With r2SCAN+rVV10, we obtain for a polar Pca2_1 HfO2(001) slab between the Ti faces of two TiN(111) electrodes shorted together (8 cation planes thick, rock-salt TiN strained to fit the film, abrupt single-domain model, polarization counted from cubic fluorite, with 1 O added for each outermost cation at its top interface, polarized away from the top interface, planes counted from the interface that the polarization points away from) (remark: not checked against measurements) an avg. cation Bader charge, cation plane no. 1 of 2.62 e, an avg. cation Bader charge, cation plane no. 2 of 2.65 e, an avg. cation Bader charge, cation plane no. 3 of 2.66 e, an avg. cation Bader charge, cation plane no. 4 of 2.66 e, an avg. cation Bader charge, cation plane no. 5 of 2.66 e and an avg. cation Bader charge, cation plane no. 6 of 2.65 e.

Calculations on the short-circuited Pt/o-Hf0.5Zr0.5O2/Pt heterostructure (polar Pca2_1 phase, all layers (111)-oriented) (6 cation planes thick, ordered alloy, fcc Pt strained to fit the film, abrupt single-domain model, polarization counted from cubic fluorite, with W in place of all the outermost cations and 1 O added for each outermost cation at its top interface, polarized away from the top interface, planes counted from the interface that the polarization points away from) with r2SCAN+rVV10 (remark: not checked against measurements; an electrode reconstructed; the film became distorted at an interface) yield an avg. cation Bader charge, cation plane no. 1 of 2.69 e, an avg. cation Bader charge, cation plane no. 2 of 2.67 e, an avg. cation Bader charge, cation plane no. 3 of 2.67 e, an avg. cation Bader charge, cation plane no. 4 of 2.67 e, an avg. cation Bader charge, cation plane no. 5 of 2.67 e and an avg. cation Bader charge, cation plane no. 6 of 2.58 e.

With r2SCAN+rVV10, we obtain for the Mo(110)/w-Al0.67Sc0.33N(0001)/Mo(110) capacitor in short circuit (8 cation planes thick, ordered alloy with zigzag chains of the rarer cation, bcc Mo strained to fit the film, abrupt single-domain model, with Ru in place of the metal of the electrode's first plane at its top interface, polarized toward the top interface, planes counted from the interface that the polarization points away from) (remark: not checked against measurements; an electrode reconstructed) an avg. cation Bader charge, cation plane no. 1 of 2.18 e, an avg. cation Bader charge, cation plane no. 2 of 2.23 e, an avg. cation Bader charge, cation plane no. 3 of 2.23 e, an avg. cation Bader charge, cation plane no. 4 of 2.22 e, an avg. cation Bader charge, cation plane no. 5 of 2.22 e and an avg. cation Bader charge, cation plane no. 6 of 2.22 e.

With r2SCAN+rVV10, we obtain for a shorted Pt(111)/w-Al0.67Sc0.33N(0001)/W(110) stack, listed bottom/film/top (8 cation planes thick, ordered alloy with zigzag chains of the rarer cation, fcc Pt and bcc W strained to fit the film, abrupt single-domain model, polarized toward the top interface, planes counted from the interface that the polarization points away from) (remark: not checked against measurements; an electrode reconstructed) an avg. cation Bader charge, cation plane no. 1 of 2.22 e, an avg. cation Bader charge, cation plane no. 2 of 2.22 e, an avg. cation Bader charge, cation plane no. 3 of 2.22 e, an avg. cation Bader charge, cation plane no. 4 of 2.22 e, an avg. cation Bader charge, cation plane no. 5 of 2.23 e and an avg. cation Bader charge, cation plane no. 6 of 2.22 e.

Calculations on tetragonal (P4mm) PbTiO3(001) sandwiched between short-circuited Ag(001) electrodes (16 cation-plane slab terminated by TiO2 at the bottom and PbO at the top, Ag electrodes (fcc) strained in-plane to the film, abrupt interfaces, single domain, P up (away from the bottom interface), planes counted starting at the interface P points away from) with r2SCAN+rVV10 (remark: not checked against measurements; the electrode is strained by up to 5.0%) yield an avg. cation Bader charge, cation plane no. 1 of 2.24 e, an avg. cation Bader charge, cation plane no. 2 of 1.44 e, an avg. cation Bader charge, cation plane no. 3 of 2.30 e, an avg. cation Bader charge, cation plane no. 4 of 1.43 e, an avg. cation Bader charge, cation plane no. 5 of 2.30 e and an avg. cation Bader charge, cation plane no. 6 of 1.43 e.

Calculations on a shorted capacitor of wurtzite Zn0.67Mg0.33O (0001) between Ir-ended IrAl(001) electrodes (8 cation planes thick, ordered alloy with zigzag chains of the rarer cation, CsCl-type IrAl strained to fit the film, abrupt single-domain model, planes counted from the interface that the polarization points away from) with r2SCAN+rVV10 (remark: not checked against measurements; the electrode is strained by up to 6.2%) yield an avg. cation Bader charge, cation plane no. 1 of 1.41 e, an avg. cation Bader charge, cation plane no. 2 of 1.41 e, an avg. cation Bader charge, cation plane no. 3 of 1.41 e, an avg. cation Bader charge, cation plane no. 4 of 1.41 e, an avg. cation Bader charge, cation plane no. 5 of 1.41 e and an avg. cation Bader charge, cation plane no. 6 of 1.41 e.

With r2SCAN+rVV10, we obtain for a shorted capacitor of wurtzite Al0.67Sc0.33N (0001) between W(110) electrodes (8 cation planes thick, ordered alloy with zigzag chains of the rarer cation, bcc W strained to fit the film, abrupt single-domain model, with 1/3 N removed for each outermost cation at its top interface, polarized away from the top interface, planes counted from the interface that the polarization points away from) (remark: not checked against measurements) an avg. cation Bader charge, cation plane no. 1 of 1.88 e, an avg. cation Bader charge, cation plane no. 2 of 2.22 e, an avg. cation Bader charge, cation plane no. 3 of 2.23 e, an avg. cation Bader charge, cation plane no. 4 of 2.22 e, an avg. cation Bader charge, cation plane no. 5 of 2.22 e and an avg. cation Bader charge, cation plane no. 6 of 2.22 e.

Calculations on a shorted capacitor of wurtzite Al0.67Sc0.33N (0001) between Pt(111) electrodes (8 cation planes thick, ordered alloy with zigzag chains of the rarer cation, fcc Pt strained to fit the film, abrupt single-domain model, with Hf in place of all the outermost cations at its top interface, polarized toward the top interface, planes counted from the interface that the polarization points away from) with r2SCAN+rVV10 (remark: not checked against measurements) yield an avg. cation Bader charge, cation plane no. 1 of 2.23 e, an avg. cation Bader charge, cation plane no. 2 of 2.23 e, an avg. cation Bader charge, cation plane no. 3 of 2.23 e, an avg. cation Bader charge, cation plane no. 4 of 2.23 e, an avg. cation Bader charge, cation plane no. 5 of 2.23 e and an avg. cation Bader charge, cation plane no. 6 of 2.23 e.

Calculations on a shorted capacitor of wurtzite Al0.86B0.14N (0001) between Ti(0001) electrodes (8 cation planes thick, ordered alloy with zigzag chains of the rarer cation, hcp Ti strained to fit the film, single domain, planes counted from the interface that the polarization points away from) with r2SCAN+rVV10 (remark: not checked against measurements; an electrode reconstructed; an interface reacted) yield an avg. cation Bader charge, cation plane no. 1 of 1.94 e, an avg. cation Bader charge, cation plane no. 2 of 2.36 e, an avg. cation Bader charge, cation plane no. 3 of 2.36 e, an avg. cation Bader charge, cation plane no. 4 of 2.36 e, an avg. cation Bader charge, cation plane no. 5 of 2.36 e and an avg. cation Bader charge, cation plane no. 6 of 2.36 e.

With r2SCAN+rVV10, we obtain for a shorted capacitor of polar (Pca21) Hf0.5Zr0.5O2 (001) between O-ended IrO2(100) electrodes (6 cation planes thick, ordered alloy, rutile IrO2 strained to fit the film, abrupt single-domain model, polarization counted from cubic fluorite, polarity named as it started, planes counted from the interface that the polarization points away from) (remark: not checked against measurements; the film distorted out of its phase) an avg. cation Bader charge, cation plane no. 1 of 2.65 e, an avg. cation Bader charge, cation plane no. 2 of 2.67 e, an avg. cation Bader charge, cation plane no. 3 of 2.67 e, an avg. cation Bader charge, cation plane no. 4 of 2.67 e, an avg. cation Bader charge, cation plane no. 5 of 2.66 e and an avg. cation Bader charge, cation plane no. 6 of 2.64 e.

With r2SCAN+rVV10, we obtain for a ferroelectric Pca2_1 Hf0.5Zr0.5O2(111) film sandwiched between Ru(0001) electrodes under short-circuit conditions (6 cation planes thick, ordered alloy, hcp Ru strained to fit the film, abrupt single-domain model, polarization counted from cubic fluorite, with Sr in place of all the outermost cations and 1 O removed for each outermost cation at its top interface, polarized toward the top interface, planes counted from the interface that the polarization points away from) (remark: not checked against measurements) an avg. cation Bader charge, cation plane no. 1 of 2.57 e, an avg. cation Bader charge, cation plane no. 2 of 2.67 e, an avg. cation Bader charge, cation plane no. 3 of 2.67 e, an avg. cation Bader charge, cation plane no. 4 of 2.67 e, an avg. cation Bader charge, cation plane no. 5 of 2.63 e and an avg. cation Bader charge, cation plane no. 6 of 1.49 e.

Calculations on the Ni(111)/w-Al0.86Sc0.14N(0001)/Ni(111) capacitor in short circuit (abrupt-interface single-domain slab with 8 cation planes, minority cations forming ordered zigzag chains, film lattice imposed in plane on fcc Ni, polarization directed toward higher plane numbers) with r2SCAN+rVV10 (remark: not checked against measurements) yield an avg. cation Bader charge, cation plane no. 1 of 2.31 e, an avg. cation Bader charge, cation plane no. 2 of 2.32 e, an avg. cation Bader charge, cation plane no. 3 of 2.32 e, an avg. cation Bader charge, cation plane no. 4 of 2.32 e, an avg. cation Bader charge, cation plane no. 5 of 2.32 e and an avg. cation Bader charge, cation plane no. 6 of 2.32 e.

With r2SCAN+rVV10, we obtain for the short-circuited ZrN(111)/wz-Zn0.67Mg0.33O(0001)/ZrN(111) heterostructure with each electrode terminated by its Zr plane (8 cation planes, zigzag-chain ordering, coherently strained B1 ZrN, single domain, planes numbered from the P-tail interface) (remark: not checked against measurements; an interface reacted) an avg. cation Bader charge, cation plane no. 1 of 0.59 e, an avg. cation Bader charge, cation plane no. 2 of 1.39 e, an avg. cation Bader charge, cation plane no. 3 of 1.41 e, an avg. cation Bader charge, cation plane no. 4 of 1.41 e, an avg. cation Bader charge, cation plane no. 5 of 1.40 e and an avg. cation Bader charge, cation plane no. 6 of 1.40 e.

With r2SCAN+rVV10, we obtain for the short-circuited TiN(111)/wz-Al0.67Sc0.33N(0001)/TiN(111) heterostructure with each electrode terminated by its Ti plane (8 cation planes thick, ordered alloy with zigzag chains of the rarer cation, rock-salt TiN strained to fit the film, abrupt single-domain model, polarized from bottom to top, with one added N atom in the layer of cation plane 7 from the bottom, one per 55 Å², neutral cell, planes counted from the interface that the polarization points away from) (remark: not checked against measurements; the electrode is strained by up to 5.6%; the defect may be spread over several sites) an avg. cation Bader charge, cation plane no. 1 of 2.14 e, an avg. cation Bader charge, cation plane no. 2 of 2.23 e, an avg. cation Bader charge, cation plane no. 3 of 2.23 e, an avg. cation Bader charge, cation plane no. 4 of 2.23 e, an avg. cation Bader charge, cation plane no. 5 of 2.23 e and an avg. cation Bader charge, cation plane no. 6 of 2.22 e.